Relaxed structures from a DFT study of interstitial O near the interface of orthorhombic Hf0.5Zr0.5O2(100) on amorphous SiO2

They can include metastable forms and reference structures, such as a clean host or a free molecule. Learned potentials proposed many of the starting structures, and made any amorphous part.

A periodic cell (Hf25O175Si37Zr25), relaxed in r2SCAN:
262
Lattice="11.3069 0 0 0.0483 11.343 0 0 0 25.8547" pbc="T T T"
O 9.674 8.015 0.009
O 11.223 10.284 0.017
O 6.745 1.079 0.146
O 2.856 6.037 0.175
O 4.933 7.674 0.219
O 7.252 8.848 0.231
O 9.316 1.915 0.312
O 0.322 6.794 0.32
O 4.871 4.138 0.414
O 2.482 10.969 0.391
Zr 2.431 1.885 0.946
Hf 1.075 4.99 0.939
Zr 9.106 4.143 0.964
Hf 3.562 9.33 1.08
Zr 11.297 8.624 1.185
Zr 4.641 5.869 1.293
Zr 6.841 10.704 1.263
Hf 10.482 0.627 1.431
Hf 5.911 2.794 1.362
Hf 8.221 7.424 1.404
O 8.812 10.748 1.722
O 4.255 1.608 1.78
O 10.916 3.706 1.834
O 6.589 6.218 1.866
O 1.862 8.466 1.888
O 7.691 3.335 2.439
O 2.033 3.438 2.432
O 5.325 10.102 2.4
O 0.947 1.109 2.46
O 8.892 5.63 2.589
O 9.914 7.944 2.559
O 6.494 1.034 2.737
O 3.228 5.606 2.681
O 4.165 7.935 2.659
O 11.048 10.252 2.682
O 0.707 6.141 2.937
O 5.297 4.028 3.016
O 7.484 8.705 2.959
O 3.021 10.727 3.035
O 9.795 1.625 3.11
Zr 4.608 0.526 3.62
Zr 0.269 2.868 3.621
Zr 2.426 7.345 3.624
Zr 7.059 5.13 3.659
Zr 9.28 9.715 3.72
Hf 7.956 1.828 4.02
Hf 3.436 4.094 4.027
Hf 10.311 6.317 4.016
Hf 5.652 8.607 3.964
Hf 1.265 10.899 3.984
O 3.493 1.998 4.454
O 10.334 4.253 4.514
O 5.824 6.548 4.472
O 1.243 8.809 4.502
O 8.095 11.113 4.522
O 0.513 1.297 5.035
O 5.07 10.352 5.033
O 7.301 3.57 5.07
O 2.755 5.829 5.135
O 9.574 8.108 5.058
O 1.683 3.57 5.233
O 8.475 5.844 5.224
O 6.185 1.309 5.332
O 3.944 8.098 5.262
O 10.718 10.399 5.273
O 4.69 4.263 5.722
O 0.186 6.533 5.723
O 6.965 8.822 5.675
O 2.477 11.092 5.721
O 9.171 2.026 5.762
Zr 2.312 1.814 6.293
Zr 9.113 4.097 6.305
Zr 4.579 6.362 6.291
Zr 0.079 8.645 6.276
Zr 6.859 10.903 6.292
Hf 10.371 0.646 6.617
Hf 8.128 7.439 6.595
Hf 3.656 9.692 6.618
Hf 5.867 2.89 6.669
Hf 1.37 5.147 6.665
O 6.438 6.239 7.11
O 1.932 8.567 7.133
O 4.147 1.743 7.186
O 10.957 3.979 7.166
O 8.686 10.841 7.173
O 0.831 1.139 7.607
O 9.897 7.966 7.65
O 7.633 3.443 7.732
O 3.153 5.666 7.706
O 5.411 10.245 7.667
O 8.789 5.701 7.849
O 11.04 10.23 7.835
O 2.003 3.402 7.941
O 4.286 7.991 7.865
O 6.538 1.17 7.986
O 7.519 8.574 8.332
O 9.769 1.759 8.433
O 5.246 3.961 8.429
O 0.757 6.272 8.353
O 3.068 10.824 8.381
Zr 6.952 5.232 8.923
Zr 2.508 7.447 8.889
Zr 9.223 9.754 8.898
Zr 4.753 0.652 8.973
Zr 0.183 2.897 8.961
Hf 10.214 6.442 9.191
Hf 1.221 10.837 9.154
Hf 5.706 8.718 9.294
Hf 7.938 1.942 9.365
Hf 3.43 4.053 9.354
O 5.7 6.621 9.686
O 1.201 8.778 9.655
O 10.31 4.37 9.828
O 3.53 1.98 9.988
O 8.281 11.287 9.978
O 0.634 1.226 10.12
O 9.608 8.175 10.248
O 2.731 5.836 10.266
O 5.147 10.472 10.272
O 7.307 3.719 10.43
O 8.416 5.996 10.412
O 10.716 10.399 10.385
O 3.894 8.213 10.54
O 6.19 1.47 10.646
O 1.602 3.559 10.63
O 7.022 8.962 10.949
O 11.307 6.564 11.033
O 4.668 4.303 11.062
O 2.259 10.847 11.123
O 9.166 2.218 11.164
Zr 2.186 1.567 11.521
Zr 9.051 4.298 11.512
Zr 4.465 6.412 11.456
Zr 0.143 8.685 11.472
Hf 10.004 0.426 11.695
Zr 6.752 10.975 11.694
Hf 8.246 7.58 11.848
Hf 1.238 5.281 11.854
Hf 5.919 3.058 12.134
O 6.4 6.393 12.164
O 1.85 8.231 12.279
Hf 3.378 9.522 12.284
O 10.875 4.002 12.527
O 0.277 1.491 12.63
O 8.474 11.118 12.613
O 3.022 5.799 12.841
O 9.886 8.213 12.909
O 3.487 0.992 12.963
O 8.792 5.832 13.012
O 10.98 10.352 12.986
O 5.182 10.39 13.098
O 6.097 1.275 13.162
O 4.625 7.761 13.178
O 1.914 3.28 13.258
O 7.463 3.831 13.263
Si 0.3 2.886 13.422
O 7.296 8.316 13.542
O 4.548 3.421 13.597
Si 6.115 7.263 13.576
Si 4.8 0.502 13.793
O 0.807 5.855 13.781
Si 10.341 9.295 14.058
O 2.713 9.869 14.14
Si 7.825 5.184 14.17
Si 2.29 6.107 14.326
Si 3.169 3.498 14.392
O 6.493 6.051 14.629
O 0.325 8.703 14.818
O 11.104 2.708 14.897
Si 1.905 8.909 15.138
O 2.887 4.87 15.19
O 2.578 7.433 15.168
O 9.236 9.612 15.204
O 4.742 0.641 15.421
O 2.841 2.326 15.468
O 8.706 5.034 15.515
O 0.454 0.293 15.994
Si 11.125 1.755 16.202
Si 4.072 1.799 16.374
O 5.031 3.116 16.532
O 9.551 7.39 16.549
O 9.561 1.54 16.555
Si 9.273 8.987 16.722
O 1.863 9.499 16.658
Si 9.434 5.792 16.763
O 10.834 5.023 17.053
Si 0.677 10.477 17.142
O 0.564 2.617 17.349
O 7.473 2.95 17.262
O 10.545 9.735 17.433
O 7.857 9.199 17.56
Si 6.039 3.497 17.735
Si 8.726 2.121 17.804
O 3.644 1.386 17.884
Si 11.08 3.809 18.116
O 6.118 5.068 18.124
O 8.653 5.548 18.142
O 1.186 11.244 18.472
O 9.703 3.112 18.64
O 8.229 0.876 18.7
Si 6.952 8.846 18.891
O 5.571 2.68 19.048
Si 7.325 5.738 19.003
O 5.325 8.99 19.12
O 7.197 7.31 19.243
Si 4.223 1.837 19.352
O 0.615 4.309 19.371
O 1.075 6.917 19.687
O 10.484 0.511 20.044
Si 0.6 11.045 19.957
Si 8.903 0.325 20.057
O 0.426 9.455 20.121
O 7.345 9.879 20.125
O 4.641 0.519 20.155
O 8.802 10.031 20.211
O 2.947 8.67 20.336
O 3.274 2.701 20.364
O 7.466 5.02 20.439
Si 1.093 5.447 20.378
Si 1.394 8.254 20.557
Si 4.549 8.738 20.556
O 2.6 5.161 20.859
O 1.476 0.302 21.112
O 5.047 4.409 21.155
O 8.332 1.194 21.257
O 5.088 7.41 21.32
Si 3.532 3.966 21.386
Si 4.772 0.118 21.717
Si 6.536 4.631 21.704
O 0.167 5.488 21.71
O 4.886 9.865 21.665
O 0.974 7.952 22.093
O 7.098 3.272 22.349
O 6.039 0.814 22.418
Si 7.377 1.694 22.422
Si 1.915 0.647 22.613
O 3.517 0.578 22.589
O 6.456 5.805 22.819
Si 0.41 6.624 22.847
Si 5.409 7.046 22.872
O 3.338 3.757 22.992
O 1.457 2.112 23.137
O 4.052 6.703 23.665
O 10.354 6.773 23.691
O 6.123 8.253 23.716
O 1.366 10.918 23.684
O 8.182 1.452 23.806
O 1.582 6.253 23.877
Si 2.52 2.909 24.117
Si 2.799 6.98 24.683
O 3.358 1.84 24.984
O 2.637 8.51 25.181
Si 5.864 8.698 25.234
Si 7.947 1.93 25.302
Si 10.165 6.463 25.282
Si 1.183 11.115 25.264
O 1.838 3.63 25.456
O 10.663 4.815 25.529
O 5.204 10.127 25.63
O 7.436 3.427 25.657
O 0.614 1.241 25.77
O 8.621 5.922 25.83

A periodic cell (Hf25O175Si37Zr25), relaxed in r2SCAN:
262
Lattice="11.3069 0 0 0.0483 11.343 0 0 0 25.8547" pbc="T T T"
O 6.725 1.085 0.153
O 9.302 1.886 0.246
O 2.877 6.036 0.177
O 4.927 7.669 0.208
O 7.255 8.845 0.231
O 0.342 6.8 0.339
O 2.406 10.91 0.331
O 4.896 4.14 0.394
Zr 9.129 4.129 0.931
Zr 2.424 1.84 0.99
Hf 1.11 4.995 0.971
Hf 3.533 9.303 1.025
Zr 11.296 8.661 1.147
Zr 4.653 5.86 1.293
Zr 6.833 10.704 1.26
Hf 10.46 0.641 1.428
Hf 5.921 2.797 1.357
Hf 8.245 7.416 1.386
O 8.8 10.75 1.725
O 4.266 1.619 1.79
O 10.927 3.68 1.817
O 6.607 6.219 1.844
O 1.853 8.454 1.872
O 7.701 3.335 2.42
O 5.326 10.096 2.397
O 0.937 1.101 2.464
O 2.03 3.417 2.473
O 9.936 7.945 2.537
O 8.909 5.625 2.572
O 4.16 7.932 2.644
O 6.496 1.032 2.74
O 3.214 5.591 2.659
O 11.047 10.256 2.664
O 0.715 6.109 2.937
O 5.301 4.047 3.002
O 7.497 8.686 2.953
O 3.013 10.754 3.001
O 9.785 1.631 3.104
Zr 4.61 0.52 3.619
Zr 0.266 2.867 3.628
Zr 7.074 5.131 3.643
Zr 2.429 7.339 3.614
Zr 9.282 9.71 3.71
Hf 7.953 1.826 4.02
Hf 3.439 4.09 4.025
Hf 10.315 6.317 4.006
Hf 5.656 8.601 3.95
Hf 1.265 10.896 3.977
O 3.51 1.999 4.462
O 10.336 4.255 4.511
O 5.827 6.542 4.456
O 1.252 8.806 4.489
O 8.103 11.11 4.52
O 0.517 1.293 5.031
O 9.581 8.105 5.046
O 5.075 10.346 5.026
O 7.304 3.572 5.059
O 2.763 5.827 5.125
O 1.689 3.566 5.245
O 8.48 5.845 5.216
O 6.194 1.307 5.338
O 3.952 8.095 5.256
O 10.725 10.395 5.266
O 4.696 4.264 5.722
O 0.195 6.533 5.715
O 6.971 8.818 5.667
O 2.488 11.09 5.708
O 9.178 2.028 5.758
Zr 2.321 1.811 6.293
Zr 9.117 4.098 6.302
Zr 4.585 6.36 6.285
Zr 0.086 8.642 6.271
Zr 6.866 10.897 6.29
Hf 10.376 0.644 6.613
Hf 8.133 7.439 6.59
Hf 3.663 9.69 6.614
Hf 5.871 2.891 6.669
Hf 1.375 5.148 6.665
O 6.443 6.241 7.106
O 1.939 8.568 7.129
O 4.152 1.749 7.19
O 10.96 3.985 7.168
O 8.693 10.842 7.172
O 0.836 1.139 7.601
O 9.903 7.967 7.643
O 7.636 3.446 7.728
O 3.159 5.669 7.702
O 5.416 10.246 7.662
O 8.793 5.702 7.848
O 11.049 10.228 7.831
O 4.291 7.994 7.868
O 6.544 1.17 7.988
O 2.005 3.404 7.951
O 0.763 6.278 8.349
O 7.523 8.575 8.329
O 9.776 1.762 8.429
O 5.249 3.963 8.432
O 3.075 10.829 8.378
Zr 6.952 5.237 8.924
Zr 2.519 7.445 8.893
Zr 9.23 9.752 8.894
Zr 4.76 0.657 8.974
Zr 0.189 2.896 8.962
Hf 10.221 6.441 9.19
Hf 1.23 10.835 9.152
Hf 5.712 8.721 9.3
Hf 7.943 1.944 9.362
Hf 3.434 4.056 9.364
O 5.702 6.625 9.691
O 1.216 8.778 9.656
O 10.323 4.373 9.834
O 3.541 1.983 10.002
O 8.295 11.29 9.98
O 0.65 1.224 10.114
O 9.618 8.173 10.243
O 2.733 5.841 10.273
O 5.169 10.481 10.266
O 7.312 3.721 10.427
O 8.421 5.997 10.41
O 10.725 10.397 10.376
O 6.199 1.476 10.646
O 1.608 3.558 10.648
O 3.903 8.227 10.562
O 11.322 6.562 11.033
O 7.032 8.964 10.951
O 4.67 4.316 11.067
O 2.264 10.842 11.137
O 9.176 2.22 11.155
Zr 2.188 1.563 11.53
Zr 9.056 4.297 11.509
Zr 4.462 6.427 11.47
Zr 0.154 8.686 11.465
Hf 10.002 0.423 11.683
Zr 6.753 10.978 11.698
Hf 8.254 7.579 11.85
Hf 1.233 5.273 11.875
Hf 5.918 3.068 12.129
O 6.399 6.394 12.172
O 1.849 8.249 12.312
Hf 3.365 9.536 12.346
O 0.278 1.486 12.618
O 10.864 3.994 12.558
O 8.478 11.124 12.614
O 3.01 5.819 12.854
O 9.909 8.204 12.9
O 3.478 0.972 12.984
O 8.799 5.83 13.006
O 10.991 10.35 12.972
O 5.194 10.399 13.123
O 6.098 1.287 13.153
O 4.633 7.76 13.212
O 1.891 3.279 13.289
O 7.468 3.828 13.255
Si 0.281 2.862 13.443
O 7.31 8.311 13.543
O 4.527 3.414 13.591
Si 6.128 7.258 13.59
Si 4.811 0.52 13.806
O 0.8 5.865 13.799
Si 10.358 9.292 14.045
Si 7.846 5.172 14.169
O 2.721 9.874 14.217
Si 2.281 6.128 14.346
Si 3.157 3.506 14.404
O 6.524 6.045 14.641
O 0.327 8.723 14.84
O 11.052 2.621 14.902
O 2.887 4.884 15.195
O 2.555 7.442 15.217
Si 1.893 8.928 15.217
O 9.229 9.599 15.162
O 4.778 0.704 15.43
O 2.832 2.337 15.487
O 8.751 4.988 15.493
O 0.364 0.231 16.085
Si 11.02 1.691 16.225
Si 4.085 1.849 16.381
O 4.978 3.215 16.541
O 9.582 7.339 16.464
O 9.447 1.508 16.569
Si 9.246 8.923 16.652
Si 9.448 5.756 16.752
O 1.809 9.502 16.751
O 10.818 4.965 17.129
O 7.441 3.11 17.181
Si 0.582 10.43 17.255
O 0.468 2.534 17.375
O 7.808 9.103 17.433
O 10.461 9.66 17.445
Si 6.014 3.634 17.711
Si 8.579 2.15 17.772
O 3.693 1.401 17.894
O 6.099 5.199 18.144
O 8.633 5.586 18.12
Si 11.006 3.718 18.166
O 7.846 0.973 18.599
O 0.969 11.195 18.639
O 9.6 3.051 18.662
Si 7.102 8.91 18.909
O 5.597 2.783 19.022
Si 7.344 5.82 19.024
O 5.485 9.06 19.174
Si 4.322 1.847 19.34
O 7.335 7.386 19.36
O 0.565 4.09 19.453
O 1.383 6.584 19.629
O 9.946 0.194 19.817
O 0.328 8.834 19.836
Si 8.35 0.149 19.894
O 7.826 9.985 19.884
O 4.808 0.527 20.113
Si 0.232 11.276 20.07
O 3.045 8.613 20.203
O 3.385 2.626 20.423
O 7.48 5.036 20.426
Si 1.086 5.216 20.448
Si 1.586 7.965 20.453
Si 4.629 8.755 20.542
O 0.444 9.872 20.89
O 5.034 4.497 21.119
O 7.914 0.913 21.227
O 0.77 0.956 21.159
O 2.474 4.885 21.162
O 5.146 7.432 21.325
Si 3.625 3.847 21.496
Si 4.609 0.142 21.681
Si 6.537 4.634 21.672
O 0.055 5.456 21.679
O 4.866 9.896 21.67
O 1.231 7.736 22.018
O 3.141 0.482 22.204
O 7.047 3.226 22.253
Si 7.147 1.633 22.422
Si 1.62 0.874 22.533
O 5.688 0.949 22.579
O 6.482 5.783 22.818
Si 0.468 6.539 22.823
Si 5.434 7.025 22.872
O 3.649 3.587 23.109
O 1.48 2.335 23.207
O 4.064 6.668 23.639
O 1.157 11.107 23.616
O 10.439 6.809 23.685
O 6.137 8.234 23.72
O 8.044 1.413 23.757
O 1.601 6.119 23.891
Si 2.657 2.893 24.204
Si 2.804 6.929 24.655
O 3.345 1.689 25.008
O 2.621 8.466 25.129
Si 5.87 8.691 25.232
Si 1.109 11.176 25.218
Si 7.915 1.919 25.263
Si 10.217 6.463 25.27
O 10.718 4.809 25.52
O 7.443 3.426 25.629
O 1.996 3.61 25.557
O 5.198 10.117 25.617
O 0.593 1.289 25.799
O 8.669 5.912 25.808
O 9.691 8.015 25.839
O 11.159 10.328 25.834

A periodic cell (Hf25O175Si37Zr25), relaxed in r2SCAN:
262
Lattice="11.3069 0 0 0.0483 11.343 0 0 0 25.8547" pbc="T T T"
O 9.703 7.993 0.017
O 11.178 10.277 0.043
O 2.907 6.004 0.111
O 6.731 1.081 0.157
O 9.312 1.867 0.247
O 4.962 7.652 0.226
O 0.376 6.791 0.307
O 7.285 8.853 0.291
O 4.896 4.119 0.386
O 2.436 10.904 0.363
Zr 9.131 4.123 0.93
Hf 1.125 4.985 0.95
Zr 2.424 1.83 0.963
Hf 3.566 9.295 1.041
Zr 11.307 8.611 1.198
Zr 4.654 5.838 1.287
Zr 6.84 10.713 1.278
Hf 10.464 0.616 1.437
Hf 5.923 2.784 1.352
Hf 8.25 7.395 1.409
O 4.264 1.6 1.774
O 10.935 3.688 1.81
O 6.609 6.195 1.846
O 8.8 10.749 1.751
O 1.881 8.442 1.867
O 7.698 3.327 2.417
O 2.036 3.405 2.447
O 5.33 10.086 2.404
O 0.941 1.09 2.46
O 3.186 5.583 2.627
O 8.913 5.609 2.577
O 9.928 7.93 2.566
O 6.491 1.031 2.747
O 4.175 7.913 2.653
O 11.044 10.241 2.689
O 0.706 6.13 2.928
O 5.291 4.048 2.991
O 7.502 8.662 2.983
O 3.018 10.738 3.022
O 9.791 1.634 3.102
Zr 4.603 0.515 3.623
Zr 0.268 2.861 3.616
Zr 7.073 5.123 3.646
Zr 2.436 7.336 3.618
Zr 9.277 9.702 3.73
Hf 7.956 1.823 4.021
Hf 3.436 4.088 4.012
Hf 10.318 6.307 4.017
Hf 5.661 8.596 3.961
Hf 1.266 10.892 3.984
O 3.507 1.999 4.454
O 10.34 4.246 4.511
O 5.828 6.534 4.461
O 1.252 8.8 4.489
O 8.101 11.11 4.526
O 0.516 1.292 5.032
O 5.076 10.346 5.034
O 7.303 3.566 5.056
O 2.769 5.82 5.112
O 9.583 8.099 5.063
O 1.689 3.565 5.234
O 8.48 5.838 5.218
O 6.192 1.305 5.341
O 3.952 8.092 5.26
O 10.726 10.392 5.276
O 4.693 4.258 5.714
O 0.202 6.529 5.715
O 6.97 8.819 5.678
O 2.488 11.091 5.715
O 9.176 2.024 5.758
Zr 2.319 1.813 6.292
Zr 9.117 4.093 6.304
Zr 4.587 6.354 6.284
Zr 0.089 8.64 6.277
Zr 6.863 10.9 6.297
Hf 10.377 0.644 6.616
Hf 8.135 7.436 6.595
Hf 3.666 9.69 6.618
Hf 5.866 2.89 6.669
Hf 1.378 5.143 6.662
O 6.442 6.237 7.105
O 1.943 8.566 7.125
O 4.149 1.746 7.189
O 10.963 3.985 7.164
O 8.692 10.844 7.174
O 0.838 1.141 7.603
O 9.905 7.966 7.646
O 7.634 3.445 7.725
O 3.158 5.669 7.697
O 5.417 10.246 7.671
O 8.793 5.701 7.846
O 11.051 10.229 7.831
O 2.005 3.405 7.948
O 4.295 7.993 7.868
O 6.54 1.171 7.993
O 0.765 6.278 8.344
O 7.525 8.572 8.331
O 9.775 1.766 8.427
O 5.245 3.964 8.431
O 3.077 10.828 8.38
Zr 6.951 5.238 8.922
Zr 2.522 7.447 8.889
Zr 9.229 9.755 8.895
Zr 4.757 0.656 8.98
Zr 0.186 2.902 8.963
Hf 10.223 6.441 9.186
Hf 1.23 10.845 9.15
Hf 5.713 8.723 9.303
Hf 7.941 1.947 9.364
Hf 3.432 4.058 9.365
O 1.222 8.785 9.647
O 5.702 6.626 9.69
O 10.314 4.376 9.823
O 3.538 1.987 10
O 8.297 11.296 9.98
O 0.642 1.231 10.117
O 9.62 8.175 10.239
O 2.736 5.845 10.271
O 5.164 10.482 10.277
O 7.305 3.723 10.423
O 8.419 6.002 10.407
O 10.725 10.402 10.367
O 1.61 3.565 10.646
O 3.905 8.228 10.556
O 6.197 1.477 10.654
O 7.037 8.973 10.949
O 11.329 6.568 11.021
O 4.663 4.318 11.07
O 2.267 10.854 11.133
O 9.177 2.229 11.151
Zr 2.186 1.572 11.533
Zr 9.049 4.304 11.504
Zr 4.462 6.43 11.47
Zr 0.16 8.691 11.452
Hf 10.007 0.433 11.673
Zr 6.753 10.983 11.708
Hf 8.257 7.585 11.844
Hf 1.241 5.29 11.876
Hf 5.906 3.069 12.135
O 6.398 6.405 12.168
O 1.854 8.255 12.301
Hf 3.373 9.541 12.332
O 10.871 4.019 12.527
O 0.276 1.502 12.618
O 8.484 11.136 12.611
O 3.015 5.838 12.863
O 9.917 8.206 12.884
O 11.002 10.355 12.947
O 3.482 0.999 12.983
O 8.794 5.836 13.004
O 5.189 10.414 13.129
O 6.098 1.296 13.167
O 7.457 3.837 13.241
O 4.635 7.777 13.205
O 1.884 3.298 13.298
Si 0.27 2.889 13.427
O 7.312 8.323 13.535
O 4.523 3.431 13.606
Si 6.129 7.273 13.584
Si 4.805 0.534 13.815
O 0.8 5.889 13.795
Si 10.363 9.304 14.019
Si 7.833 5.177 14.159
O 2.721 9.892 14.196
Si 3.15 3.525 14.417
Si 2.278 6.154 14.352
O 6.518 6.058 14.635
O 0.325 8.742 14.83
O 10.981 2.679 14.865
O 9.217 9.607 15.115
O 2.879 4.907 15.202
O 2.544 7.474 15.225
Si 1.889 8.965 15.21
O 4.762 0.719 15.441
O 2.821 2.354 15.499
O 8.728 4.966 15.482
O 0.295 0.267 15.955
Si 10.979 1.732 16.177
Si 4.065 1.855 16.403
O 9.538 7.33 16.426
O 9.416 1.534 16.555
O 4.949 3.225 16.581
Si 9.23 8.919 16.596
Si 9.425 5.75 16.73
O 1.789 9.603 16.72
O 10.816 4.997 17.092
O 7.41 3.117 17.211
Si 0.515 10.505 17.164
O 0.458 2.58 17.306
O 7.795 9.111 17.368
O 10.449 9.648 17.386
Si 8.57 2.167 17.775
Si 5.987 3.634 17.752
O 3.68 1.386 17.914
Si 11.003 3.747 18.126
O 8.623 5.538 18.1
O 6.083 5.199 18.192
O 0.655 0.06 18.501
O 7.846 0.982 18.601
O 9.608 3.072 18.639
Si 7.194 8.904 18.878
Si 7.36 5.808 19.034
O 5.566 2.776 19.059
O 5.594 9.064 19.209
O 7.437 7.382 19.316
Si 4.292 1.832 19.372
O 0.552 4.16 19.411
O 1.242 6.719 19.643
O 1.205 9.352 19.788
O 7.984 9.957 19.818
Si 8.318 0.176 19.917
Si 0.078 11.162 19.975
O 9.88 0.456 20.058
O 4.773 0.522 20.166
O 11.092 9.549 20.196
O 3.34 2.623 20.438
Si 1.07 5.293 20.401
O 3.317 8.267 20.364
O 7.474 5.05 20.454
Si 1.745 7.993 20.504
Si 4.852 8.682 20.616
O 2.531 4.992 20.986
O 0.874 0.501 21.146
O 7.674 0.794 21.231
O 5.037 4.472 21.191
O 5.511 7.419 21.378
Si 3.576 3.885 21.462
Si 4.633 0.106 21.733
Si 6.554 4.601 21.706
O 0.108 5.485 21.692
O 5.001 9.874 21.705
O 1.09 7.896 21.98
O 7.084 3.186 22.238
O 3.167 0.332 22.293
Si 1.626 0.66 22.547
Si 7.09 1.602 22.461
O 5.61 0.989 22.68
Si 0.458 6.623 22.802
O 6.542 5.677 22.924
Si 5.583 6.987 22.937
O 1.415 2.152 23.147
O 3.446 3.639 23.065
O 4.135 6.723 23.598
O 10.436 6.825 23.688
O 1.166 10.939 23.67
O 8.041 1.377 23.759
O 1.652 6.234 23.804
O 6.28 8.18 23.799
Si 2.536 2.832 24.144
Si 2.866 6.953 24.624
O 3.307 1.691 24.969
O 2.693 8.478 25.135
Si 7.927 1.903 25.263
Si 10.222 6.458 25.271
Si 5.919 8.675 25.275
Si 1.125 11.107 25.261
O 1.904 3.578 25.498
O 10.716 4.81 25.511
O 7.456 3.412 25.622
O 5.232 10.102 25.623
O 0.593 1.234 25.79
O 8.668 5.905 25.81
